Computed values

formula, system, functional, remark, result
"methylated amorphous SiO2 (a model of SiOCH), with 2.8 Si-CH3 and 1.4 OH per nm²", "reaction O-H* + Si(OH)(OtBu)3 → O-Si(OH)(OtBu)2* + tBuOH (Si(OH)(OtBu)3 = tris(tert-butoxy)(hydroxy)silane), 1.45 nm² cell, gas at 10 Pa", transition-state theory on ωB97M-V//r²SCAN+rVV10, r2SCAN+rVV10 missed its lab check on sticking probabilities; one patch of a glass that a learned potential made; the slab may have a lower form, Arrhenius activation energy of the surface reaction starting from the adsorbed state at 250 °C 1.15 eV; base-10 logarithm of the unimolecular rate constant from the adsorbed state in s⁻¹ at 250 °C 0.7; log10 of the rate constant of the reverse reaction in s⁻¹ at 250 °C 0.2; log10 γ (γ = reaction probability per collision) at 250 °C -9.2
amorphous HfO2 surface with an OH density of 6.7 nm⁻², "reaction C3H9OSi* + H2O → C3H10OSi + OH* at a full inhibitor layer of (dimethylamino)trimethylsilane (bound by SiMe3(NMe2) + H* → SiC3H9* + C2H7N; 2.5 per nm²), 1.19 nm² cell, gas at 10 Pa", transition-state theory on HSE06-D3(BJ)//r²SCAN+rVV10, r2SCAN+rVV10 missed its lab check on layers' densities and losses; one patch of a glass that a learned potential made, Arrhenius activation energy of the surface reaction starting from the adsorbed state at 250 °C 0.97 eV; base-10 logarithm of the unimolecular rate constant from the adsorbed state in s⁻¹ at 250 °C 3.1; log10 of the rate constant of the reverse reaction in s⁻¹ at 250 °C 8.8; Arrhenius activation energy for desorption of the gaseous product at 250 °C 0.64 eV; decadic logarithm of the rate constant for release of the gaseous product from the surface in s⁻¹ at 250 °C 11.0; log10 γ (γ = reaction probability per collision) at 250 °C -6.0
bare TiN(100) slab, "reaction MoO2Cl2 → MoO2Cl* + Cl* at a full inhibitor layer of hexafluoroacetylacetone (enol) (bound by Hhfac → C5HO2F6* + ½ H2; 2.8 per nm²), 1.78 nm² cell, gas at 10 Pa", transition-state theory on r²SCAN+rVV10, not checked against measurements; an unconfirmed saddle; its electronic state is in doubt; with estimated vibrations, "Arrhenius activation energy of the surface reaction starting from the adsorbed state at 400 °C 0.58 eV; log10 A (s⁻¹), reaction from the adsorbed state, 400 °C 10.5; base-10 logarithm of the unimolecular rate constant from the adsorbed state in s⁻¹ at 400 °C 6.2; log10 of the forward rate per site in s⁻¹ at 400 °C, ignoring the reverse reaction -4.1"
amorphous Al2O3 surface with an OH density of 7.2 nm⁻², "reaction O-H* + MoO2Cl2 → O-MoO2Cl* + HCl at a full inhibitor layer of tris(dimethylamino)(methyl)silane (bound by SiMe(NMe2)3 + H* → SiC5H15N2* + C2H7N; 1.8 per nm²), 1.11 nm² cell, gas at 10 Pa", transition-state theory on HSE06-D3(BJ)//r²SCAN+rVV10, not checked against measurements; one patch of a glass that a learned potential made; other bonds change too; the slab has a lower form; with estimated vibrations, Arrhenius activation energy of the surface reaction starting from the adsorbed state at 400 °C 1.14 eV; base-10 logarithm of the unimolecular rate constant from the adsorbed state in s⁻¹ at 400 °C 4.7; log10 of the rate constant of the reverse reaction in s⁻¹ at 400 °C 9.8; log10 γ (γ = reaction probability per collision) at 400 °C -4.2
amorphous Si3N4 with surface densities of 4.3 NH2 and 4.3 NH per nm², "reaction AlH3(NMe3) → AlH3* + NMe3 (AlH3(NMe3) = trihydrido(trimethylamine)aluminium), 1.16 nm² cell, gas at 10 Pa", transition-state theory on optB88-vdW//r²SCAN+rVV10, r2SCAN+rVV10 missed its lab check on sticking probabilities; its edge-sharing tetrahedra may be unusually reactive; one patch of a glass that a learned potential made; the saddle may be that of another motion; the slab has a lower form, Arrhenius activation energy of the surface reaction starting from the adsorbed state at 250 °C 0.35 eV; base-10 logarithm of the unimolecular rate constant from the adsorbed state in s⁻¹ at 250 °C 10.4; log10 of the rate constant of the reverse reaction in s⁻¹ at 250 °C 10.1; log10 γ (γ = reaction probability per collision) at 250 °C 0.0
bare Ru(0001), "reaction Hf(NMe2)4 → C8H23HfN4* + H* (by C-H scission; Hf(NMe2)4 = tetrakis(dimethylamido)hafnium) at a full inhibitor layer of hexafluoroacetylacetone (enol) (bound by Hhfac → C5HO2F6* + ½ H2; 2.5 per nm²), 1.57 nm² cell, gas at 10 Pa", transition-state theory on rev-vdW-DF2//r²SCAN+rVV10, "not checked against measurements; the inhibitors move aside, over an unknown barrier; with estimated vibrations", Arrhenius activation energy of the surface reaction starting from the adsorbed state at 250 °C 0.70 eV; base-10 logarithm of the unimolecular rate constant from the adsorbed state in s⁻¹ at 250 °C 1.9; log10 γ (γ = reaction probability per collision) at 250 °C -11.3
Cu2O(100) with 5.6 bridging OH/nm² (model of native copper oxide), "reaction [C2H5O]* + Ru(EtCp)2 → EtCp* + [C2H5O]Ru(EtCp) (Ru(EtCp)2 = bis(ethylcyclopentadienyl)ruthenium) at a full inhibitor layer of ethanol (bound by EtOH + OH* → C2H5O* + H2O; 5.6 per nm²), 1.43 nm² cell, gas at 10 Pa", transition-state theory on rev-vdW-DF2//r²SCAN+rVV10, "not checked against measurements; from a constrained structure, not a true saddle; with estimated vibrations", Arrhenius activation energy of the surface reaction starting from the adsorbed state at 250 °C 5.77 eV; base-10 logarithm of the unimolecular rate constant from the adsorbed state in s⁻¹ at 250 °C -41.6; log10 γ (γ = reaction probability per collision) at 250 °C -56.2
bare W(110), "reaction Zr(NMe2)4 → C8H23N4Zr* + H* (by C-H scission; Zr(NMe2)4 = tetrakis(dimethylamido)zirconium) at a full inhibitor layer of bis(dimethylamino)dimethylsilane (bound by SiMe2(NMe2)2 → SiC4H12N* + C2H6N*; 1.3 per nm²), less one molecule per cell,, 1.48 nm² cell, gas at 10 Pa", transition-state theory on optB88-vdW//r²SCAN+rVV10, not checked against measurements; its electronic state is in doubt; with estimated vibrations, Arrhenius activation energy of the surface reaction starting from the adsorbed state at 250 °C 0.42 eV; base-10 logarithm of the unimolecular rate constant from the adsorbed state in s⁻¹ at 250 °C 9.1; log10 of the rate constant of the reverse reaction in s⁻¹ at 250 °C 4.8; log10 γ (γ = reaction probability per collision) at 250 °C 0.0